Simulation summary

Formula; Symmetry; Case; Theory; Remark; Result
AlCa2Ni4Si3; P-4m2, #115; -; hybrid DFT (HSE06); -; electronic density of states near the Fermi level (within about 0.4 eV) 0.470 states/eV per atom
C5HfZr4; C2/m, #12; W substitutional on Zr (site 1 of 2), 1 out of 12; DFT (PBEsol); -; electronic density of states near the Fermi level (within about 0.4 eV) 0.200 states/eV per atom
B1 scandium monoselenide; -; Cl substitutional on Se, 1 out of 16; r2SCAN+SOC; -; electronic density of states near the Fermi level (within about 0.4 eV) 0.633 states/eV per atom
Pd2Y3; R-3, #148; Sc substitutional on Y (10-fold site), 1 out of 18; DFT (PBEsol); -; electronic density of states near the Fermi level (within about 0.4 eV) 1.004 states/eV per atom
Ge5Si3C6; Cm; P substituting for Ge (site 5 of 5), 1 in 20; hybrid DFT (HSE06); -; electronic density of states near the Fermi level (within about 0.4 eV) 0.119 states/eV per atom
In2LiPt; Fm-3m, #225; neutral In vacancy defect, supercell of 32 atoms; DFT (PBEsol); -; electronic density of states near the Fermi level (within about 0.4 eV) 0.288 states/eV per atom
FeZr3; P4/mmm, #123; Zn substitutional on Fe, 1 out of 8; hybrid DFT (HSE06); -; "electronic density of states near the Fermi level (within about 0.4 eV) 0.778 states/eV per atom; near-E_F spin polarization -4.83 %; largest on-site spin moment 2.055 μB"
Cu2Pt9W; P4/mmm, #123; neutral Pt vacancy defect (site 1 of 4), supercell of 48 atoms; DFT (PBEsol); -; electronic density of states near the Fermi level (within about 0.4 eV) 0.913 states/eV per atom
Hf3Pt; Pm-3n, #223; -; DFT (r2SCAN); -; electronic density of states near the Fermi level (within about 0.4 eV) 0.999 states/eV per atom
1T-titanium ditelluride; -; Al substitutional on Ti, 1 out of 9; r2SCAN+D3(BJ); -; electronic density of states near the Fermi level (within about 0.4 eV) 0.401 states/eV per atom
Al2CuPt; Fm-3m, #225; neutral Pt-on-Al antisite, supercell of 32 atoms; DFT (PBEsol); -; electronic density of states near the Fermi level (within about 0.4 eV) 0.265 states/eV per atom
Mn3Co; P63/mmc; -; hybrid DFT (HSE06); -; electronic density of states near the Fermi level (within about 0.4 eV) 0.720 states/eV per atom
MgNiRh2; I-4m2, #119; neutral Mg-on-Ni antisite, supercell of 32 atoms; HISS; -; electronic density of states near the Fermi level (within about 0.4 eV) 0.472 states/eV per atom
L12 Fe3Ga; Pm-3m; Pt substituting for Fe, 16.7% Pt; OFR2; -; "electronic density of states near the Fermi level (within about 0.4 eV) 0.544 states/eV per atom; near-E_F spin polarization -55.83 %; total magnetic moment per cell 12.18 μB; largest on-site spin moment 2.523 μB"
BCo2HfRu; P2/m, #10; -; DFT (r2SCAN); doubtful: the average over energy may be far from the value at the Fermi level itself, and can even change the other way; "electronic density of states near the Fermi level (within about 0.4 eV) 0.351 states/eV per atom; near-E_F spin polarization -43.96 %"
Mg2Pt3Si; R-3m; -; optB88-vdW; doubtful: the average over energy may be far from the value at the Fermi level itself, and can even change the other way; electronic density of states near the Fermi level (within about 0.4 eV) 0.259 states/eV per atom
ζ′-Au5Sn; -; Mo substitutional on Sn, 1 out of 4; hybrid DFT (HSE06); doubtful: a missing or small moment may come from starting with too little spin, or none; electronic density of states near the Fermi level (within about 0.4 eV) 0.329 states/eV per atom
Mn3Fe4Co; C2/m; neutral Mn vacancy (next to 4 Fe and 4 Mn), 32-atom cell; r2SCAN+rVV10; doubtful: the cell may not be fully relaxed; "electronic density of states near the Fermi level (within about 0.4 eV) 0.789 states/eV per atom; near-E_F spin polarization -47.82 %; total magnetic moment per cell 88.72 μB; largest on-site spin moment 3.656 μB"
Mg14ScY; P4/mmm, #123; In substitutional on Mg (next to 8 Mg), 7.14% In substitution; DFT (r2SCAN); -; electronic density of states near the Fermi level (within about 0.4 eV) 0.474 states/eV per atom
LiTcF6; Fm-3m; neutral F vacancy, 32-atom cell; r2SCAN+D3(BJ)-ATM; doubtful: the average over energy may be far from the value at the Fermi level itself, and can even change the other way; electronic density of states near the Fermi level (within about 0.4 eV) 1.004 states/eV per atom
CuZn7Zr8; I4/mmm, #139; dopants close together; hybrid DFT (HSE06); -; electronic density of states near the Fermi level (within about 0.4 eV) 0.470 states/eV per atom
Ag3Pt; P-6m2, #187; Ni substitutional on Pt, 1 out of 9; HISS; -; electronic density of states near the Fermi level (within about 0.4 eV) 0.276 states/eV per atom
B4CaSc; P6/mmm, #191; -; hybrid DFT (HSE06); -; electronic density of states near the Fermi level (within about 0.4 eV) 0.162 states/eV per atom
Co2NbTe3; P2_1/m, #11; neutral Co vacancy defect (9-fold site), supercell of 24 atoms; rVV10; -; "electronic density of states near the Fermi level (within about 0.4 eV) 0.790 states/eV per atom; near-E_F spin polarization -25.62 %; total magnetic moment per cell 6.905 μB; largest on-site spin moment 1.250 μB"
LaSc5Rh4; P4/mmm; -; MS-B86bl; -; electronic density of states near the Fermi level (within about 0.4 eV) 0.616 states/eV per atom
SnTa3; P4/mmm, #123; neutral Ta vacancy defect (site 1 of 2), supercell of 32 atoms; DFT (PBEsol); -; electronic density of states near the Fermi level (within about 0.4 eV) 0.726 states/eV per atom
Ga2Hf6Zn; P-62m, #189; -; DFT (r2SCAN); -; electronic density of states near the Fermi level (within about 0.4 eV) 0.832 states/eV per atom
Mg4N8Nb3Zr; R-3m, #166; neutral N vacancy defect (next to 3 Mg, 2 Nb and 1 Zr), supercell of 32 atoms; DFT (PBEsol); -; electronic density of states near the Fermi level (within about 0.4 eV) 0.291 states/eV per atom
Co7Ga; Fm-3m, #225; -; DFT (PBEsol); -; "electronic density of states near the Fermi level (within about 0.4 eV) 1.398 states/eV per atom; near-E_F spin polarization -54.60 %; largest on-site spin moment 1.507 μB"
CaMg4Sn3; P4/mmm; -; DFT-LDA; -; electronic density of states near the Fermi level (within about 0.4 eV) 0.254 states/eV per atom
MgOY3; R-3m, #166; Pb substitutional on Mg, 1 out of 7; OFR2; -; electronic density of states near the Fermi level (within about 0.4 eV) 0.602 states/eV per atom
Co2GaY2; P4/mbm, #127; -; r2SCAN+rVV10; -; "electronic density of states near the Fermi level (within about 0.4 eV) 0.789 states/eV per atom; near-E_F spin polarization -34.02 %; largest on-site spin moment 1.389 μB"